Computed values

amorphous In$_2$O$_3$, O atom (neighbours In at 2.03 Å (which has 6 O), In at 2.06 Å (5 O), In at 2.11 Å (6 O)), defect-free, quenched sample 3, 1 eV broadening, energy scale calibrated to ZnO's measured peak
functional: r2SCAN with half a core hole
remark: such values missed their lab check; a learned potential made the glass
O K-edge onset energy (σ = 0.25 Mb): 531.13 eV
centre of gravity of the oxygen K-edge X-ray absorption spectrum over 528–548 eV: 538.46 eV
photon energy of the 1st of 4 absorption maxima at the oxygen K edge: 533.1 eV
position of the 2nd of 4 oxygen K-edge absorption peaks: 535.2 eV
photon energy at the 3rd of 4 O K-edge absorption maxima: 539.1 eV
E$_{peak}$ (O K-edge XAS, peak 4 of 4): 541.2 eV

amorphous In-Ga-Zn oxide (In:Ga:Zn = 5:1:3), O atom (of those within 4 Å) whose 1s level changes most at an O vacancy (charge +2)
functional: r2SCAN with half a core hole
remark: such values missed their lab check; a learned potential made the glass; some sites aren't minima in HSE06; some sites include a lasting rearrangement of the glass
16-site average of the O K-shell photoabsorption threshold E$_{th}$ (0.25 Mb crossing, 1 eV smearing, calibrated to the experimental ZnO peak position): 531.36 eV
lower end of the range of oxygen K-edge onsets across 16 sites (defined at 0.25 Mb, 1 eV spectral broadening, energy axis calibrated with the measured ZnO peak): 530.64 eV
16-site maximum of the O K-shell photoabsorption threshold E$_{th}$ (0.25 Mb crossing, 1 eV smearing, calibrated to the experimental ZnO peak position): 532.20 eV
1σ spread in the O K-edge onset energy across 16 sites: 0.48 eV
average O K-edge XAS onset for the 3 atoms with 2 In and 2 Zn nearest neighbors (σ$_{abs}$ = 0.25 Mb, 1 eV broadening, calibrated against the measured peak of ZnO): 530.79 eV
average O K-edge XAS onset for the 4 atoms with 3 In and 1 Zn nearest neighbors (σ$_{abs}$ = 0.25 Mb, 1 eV broadening, calibrated against the measured peak of ZnO): 531.38 eV

amorphous InGaZnO$_4$, O atom (neighbours Zn at 2.09 Å (which has 3 O), In at 2.10 Å (6 O), In at 2.25 Å (5 O), In at 2.33 Å (6 O); 2.57 Å from the defect) at an O vacancy (charge 0; the missing O was bonded to 1 In, 1 Ga and 2 Zn; nearest metals Zn at 1.5 Å, Ga at 2.0 Å, Zn at 2.3 Å, In at 2.9 Å and Ga at 3.3 Å), 1 eV broadening, energy scale calibrated to ZnO's measured peak
functional: r2SCAN with a full core hole
remark: such values missed their lab check; a learned potential made the glass
O K-edge onset energy (σ = 0.25 Mb): 531.41 eV
centre of gravity of the oxygen K-edge X-ray absorption spectrum over 528–548 eV: 538.03 eV
photon energy of the 1st of 3 absorption maxima at the oxygen K edge: 532.9 eV
position of the 2nd of 3 oxygen K-edge absorption peaks: 535.4 eV
photon energy at the 3rd of 3 O K-edge absorption maxima: 539.7 eV

amorphous In-Ga-Zn oxide (In:Ga:Zn = 3:1:2), O atom (neighbours Zn at 1.92 Å (which has 4 O), Zn at 2.08 Å (4 O), In at 2.17 Å (6 O), In at 2.24 Å (5 O); 1.94 Å from the defect) at an O vacancy (charge +2; the missing O was bonded to 2 In and 1 Zn; nearest metals Zn at 2.0 Å, In at 2.3 Å, In at 2.6 Å, Ga at 3.2 Å and Zn at 3.3 Å), 1 eV broadening, energy scale calibrated to ZnO's measured peak
functional: r2SCAN with half a core hole
remark: such values missed their lab check; a learned potential made the glass
O K-edge onset energy (σ = 0.25 Mb): 531.70 eV
centre of gravity of the oxygen K-edge X-ray absorption spectrum over 528–548 eV: 538.49 eV
photon energy of the 1st of 3 absorption maxima at the oxygen K edge: 534.1 eV
position of the 2nd of 3 oxygen K-edge absorption peaks: 537.5 eV
photon energy at the 3rd of 3 O K-edge absorption maxima: 543.9 eV

amorphous indium zinc oxide with an atomic In:Zn ratio of 1:1, O atom (neighbours Zn at 1.94 Å (which has 4 O), In at 2.09 Å (5 O), In at 2.24 Å (6 O), Zn at 2.27 Å (4 O); 1.68 Å from the defect) at an O vacancy (charge +2; the missing O was bonded to 1 In and 3 Zn; nearest metals Zn at 1.9 Å, In at 2.1 Å, Zn at 2.2 Å, Zn at 3.1 Å and Zn at 3.2 Å), 1 eV broadening, energy scale calibrated to ZnO's measured peak
functional: r2SCAN with half a core hole
remark: such values missed their lab check; a learned potential made the glass
O K-edge onset energy (σ = 0.25 Mb): 530.99 eV
centre of gravity of the oxygen K-edge X-ray absorption spectrum over 528–548 eV: 538.31 eV
photon energy of the 1st of 3 absorption maxima at the oxygen K edge: 533.9 eV
position of the 2nd of 3 oxygen K-edge absorption peaks: 537.8 eV
photon energy at the 3rd of 3 O K-edge absorption maxima: 541.5 eV

amorphous In-Ga oxide (In:Ga = 3:1), O atom (neighbours Ga at 1.81 Å (which has 5 O), In at 2.08 Å (5 O), In at 2.09 Å (6 O)), defect-free, quenched sample 1, 1 eV broadening, energy scale calibrated to ZnO's measured peak
functional: r2SCAN with half a core hole
remark: such values missed their lab check; a learned potential made the glass
O K-edge onset energy (σ = 0.25 Mb): 531.79 eV
centre of gravity of the oxygen K-edge X-ray absorption spectrum over 528–548 eV: 539.15 eV
photon energy of the 1st of 4 absorption maxima at the oxygen K edge: 535.0 eV
position of the 2nd of 4 oxygen K-edge absorption peaks: 536.3 eV
photon energy at the 3rd of 4 O K-edge absorption maxima: 540.2 eV
E$_{peak}$ (O K-edge XAS, peak 4 of 4): 543.0 eV

amorphous 1:1:4 indium-gallium-zinc oxide, O atom (neighbours Ga at 1.86 Å (which has 4 O), Zn at 1.94 Å (4 O), In at 2.21 Å (5 O); 2.61 Å from the defect) at an O vacancy (charge +2; the missing O was bonded to 2 In and 2 Zn; nearest metals Zn at 2.4 Å, In at 2.4 Å, In at 2.4 Å, Zn at 2.9 Å and Zn at 3.4 Å), 1 eV broadening, energy scale calibrated to ZnO's measured peak
functional: LAK with a full core hole on r2SCAN geometries
remark: such values missed their lab check; a learned potential made the glass
O K-edge onset energy (σ = 0.25 Mb): 531.86 eV
centre of gravity of the oxygen K-edge X-ray absorption spectrum over 528–548 eV: 538.05 eV
photon energy of the 1st of 2 absorption maxima at the oxygen K edge: 534.7 eV
position of the 2nd of 2 oxygen K-edge absorption peaks: 544.6 eV

amorphous 5:1:6 indium-gallium-zinc oxide, O atom (neighbours Zn at 1.96 Å (which has 5 O), Zn at 2.05 Å (4 O), In at 2.16 Å (6 O), In at 2.24 Å (5 O)), defect-free, quenched sample 1, 1 eV broadening, energy scale calibrated to ZnO's measured peak
functional: r2SCAN with half a core hole
remark: such values missed their lab check; a learned potential made the glass
O K-edge onset energy (σ = 0.25 Mb): 531.24 eV
centre of gravity of the oxygen K-edge X-ray absorption spectrum over 528–548 eV: 538.67 eV
photon energy of the 1st of 3 absorption maxima at the oxygen K edge: 533.9 eV
position of the 2nd of 3 oxygen K-edge absorption peaks: 538.2 eV
photon energy at the 3rd of 3 O K-edge absorption maxima: 545.5 eV

amorphous 1:3:6 indium-gallium-zinc oxide, hydroxyl's O at interstitial H (charge +1)
functional: r2SCAN with half a core hole
remark: such values missed their lab check; a learned potential made the glass; some sites aren't minima in HSE06; some sites include a lasting rearrangement of the glass
O K-edge onset for O bonded to 3 Zn (σ = 0.25 Mb, 1 eV broadening, calibrated to expt. ZnO peak, avg. of 3 sites): 533.79 eV
mean O K-edge centroid energy for 15 sites (528–548 eV window, 1 eV broadening, calibrated against the experimental ZnO peak): 540.21 eV
centroid energy E$_c$ of the O K-edge X-ray absorption spectrum (integration window 528–548 eV, 1 eV broadening, measured ZnO peak as energy calibrant, smallest value for 15 sites): 539.72 eV
O K-edge NEXAFS centroid position over 528–548 eV, highest among 15 sites, after broadening by 1 eV and aligning to the peak measured for ZnO: 540.66 eV
1σ width of the distribution of O K-edge spectral centroids over 15 absorbing sites: 0.28 eV
centroid of the O K-edge X-ray absorption spectrum from 528 to 548 eV, broadened by 1 eV, aligned to the experimental peak of ZnO and averaged over the 3 O sites coordinated by 1 Ga and 1 Zn: 540.39 eV

amorphous indium zinc oxide with an atomic In:Zn ratio of 1:3, O atom (neighbours Zn at 2.02 Å (which has 4 O), Zn at 2.04 Å (4 O), In at 2.13 Å (5 O), In at 2.57 Å (6 O), In at 2.62 Å (5 O); 1.77 Å from the defect) at an O vacancy (charge +2; the missing O was bonded to 3 In and 1 Zn; nearest metals In at 2.0 Å, In at 2.2 Å, In at 2.6 Å, Zn at 2.8 Å and Zn at 2.9 Å), 1 eV broadening, energy scale calibrated to ZnO's measured peak
functional: r2SCAN with a full core hole
remark: such values missed their lab check; a learned potential made the glass; includes a lasting rearrangement of the glass
O K-edge onset energy (σ = 0.25 Mb): 531.12 eV
centre of gravity of the oxygen K-edge X-ray absorption spectrum over 528–548 eV: 538.42 eV
photon energy of the 1st of 3 absorption maxima at the oxygen K edge: 532.6 eV
position of the 2nd of 3 oxygen K-edge absorption peaks: 537.4 eV
photon energy at the 3rd of 3 O K-edge absorption maxima: 547.1 eV

amorphous In-Ga oxide (In:Ga = 1:1), O atom (neighbours Ga at 1.89 Å (which has 4 O), Ga at 1.91 Å (4 O), In at 2.40 Å (5 O)), defect-free, quenched sample 1, rearranged to a lower form, 1 eV broadening, energy scale calibrated to ZnO's measured peak
functional: r2SCAN with half a core hole
remark: such values missed their lab check; a learned potential made the glass
O K-edge onset energy (σ = 0.25 Mb): 531.98 eV
centre of gravity of the oxygen K-edge X-ray absorption spectrum over 528–548 eV: 538.73 eV
photon energy of the 1st of 3 absorption maxima at the oxygen K edge: 534.6 eV
position of the 2nd of 3 oxygen K-edge absorption peaks: 536.6 eV
photon energy at the 3rd of 3 O K-edge absorption maxima: 539.3 eV

amorphous In-Ga-Zn oxide (In:Ga:Zn = 3:1:1), O atom (of a hydroxyl; neighbours In at 2.12 Å (which has 7 O), In at 2.18 Å (6 O); H at 0.992 Å; 0.99 Å from the defect) at interstitial H (charge +1; as a hydroxyl; nearest metals In at 2.4 Å, In at 2.8 Å, Zn at 2.8 Å, In at 2.8 Å and In at 2.9 Å), 1 eV broadening, energy scale calibrated to ZnO's measured peak
functional: r2SCAN with half a core hole
remark: such values missed their lab check; a learned potential made the glass
O K-edge onset energy (σ = 0.25 Mb): 532.70 eV
centre of gravity of the oxygen K-edge X-ray absorption spectrum over 528–548 eV: 540.02 eV
photon energy of the 1st of 4 absorption maxima at the oxygen K edge: 534.5 eV
position of the 2nd of 4 oxygen K-edge absorption peaks: 536.3 eV
photon energy at the 3rd of 4 O K-edge absorption maxima: 539.4 eV
E$_{peak}$ (O K-edge XAS, peak 4 of 4): 541.5 eV

amorphous 2:1:2 indium-gallium-zinc oxide, O atom (neighbours Zn at 1.95 Å (which has 4 O), In at 2.09 Å (6 O), In at 2.16 Å (6 O), In at 2.26 Å (6 O)), defect-free, quenched sample 2, 1 eV broadening, energy scale calibrated to ZnO's measured peak
functional: r2SCAN with a full core hole
remark: such values missed their lab check; a learned potential made the glass
O K-edge onset energy (σ = 0.25 Mb): 532.02 eV
centre of gravity of the oxygen K-edge X-ray absorption spectrum over 528–548 eV: 538.45 eV
photon energy of the 1st of 2 absorption maxima at the oxygen K edge: 533.6 eV
position of the 2nd of 2 oxygen K-edge absorption peaks: 539.8 eV

amorphous 4:1:1 indium-gallium-zinc oxide, O atom (neighbours In at 2.10 Å (which has 5 O), In at 2.19 Å (6 O), In at 2.27 Å (6 O), In at 2.33 Å (6 O)), defect-free, quenched sample 2, 1 eV broadening, energy scale calibrated to ZnO's measured peak
functional: r2SCAN with half a core hole
remark: such values missed their lab check; a learned potential made the glass
O K-edge onset energy (σ = 0.25 Mb): 531.26 eV
centre of gravity of the oxygen K-edge X-ray absorption spectrum over 528–548 eV: 538.24 eV
photon energy of the 1st of 2 absorption maxima at the oxygen K edge: 533.3 eV
position of the 2nd of 2 oxygen K-edge absorption peaks: 540.1 eV

amorphous Ga$_2$O$_3$, O atom (neighbours Ga at 1.86 Å (which has 5 O), Ga at 1.89 Å (4 O), Ga at 1.89 Å (4 O)), defect-free, quenched sample 3, 1 eV broadening, energy scale calibrated to ZnO's measured peak
functional: r2SCAN with a full core hole
remark: such values missed their lab check; a learned potential made the glass
O K-edge onset energy (σ = 0.25 Mb): 533.37 eV
centre of gravity of the oxygen K-edge X-ray absorption spectrum over 528–548 eV: 538.83 eV
photon energy of the 1st of 2 absorption maxima at the oxygen K edge: 534.9 eV
position of the 2nd of 2 oxygen K-edge absorption peaks: 537.8 eV

amorphous 10:1:1 indium-gallium-zinc oxide, O atom (neighbours Ga at 1.87 Å (which has 5 O), In at 2.09 Å (6 O), In at 2.19 Å (5 O)), defect-free, quenched sample 3, 1 eV broadening, energy scale calibrated to ZnO's measured peak
functional: LAK with a full core hole on r2SCAN geometries
remark: such values missed their lab check; a learned potential made the glass
O K-edge onset energy (σ = 0.25 Mb): 531.65 eV
centre of gravity of the oxygen K-edge X-ray absorption spectrum over 528–548 eV: 538.51 eV
photon energy of the 1st of 2 absorption maxima at the oxygen K edge: 534.2 eV
position of the 2nd of 2 oxygen K-edge absorption peaks: 539.2 eV

amorphous 4:2:3 indium-gallium-zinc oxide, O atom (neighbours Zn at 2.01 Å (which has 4 O), In at 2.12 Å (5 O), In at 2.21 Å (6 O), In at 2.33 Å (6 O)), defect-free, quenched sample 1, 1 eV broadening, energy scale calibrated to ZnO's measured peak
functional: LAK with a full core hole on r2SCAN geometries
remark: such values missed their lab check; a learned potential made the glass
O K-edge onset energy (σ = 0.25 Mb): 531.62 eV
centre of gravity of the oxygen K-edge X-ray absorption spectrum over 528–548 eV: 538.09 eV
photon energy of the 1st of 2 absorption maxima at the oxygen K edge: 533.4 eV
position of the 2nd of 2 oxygen K-edge absorption peaks: 536.4 eV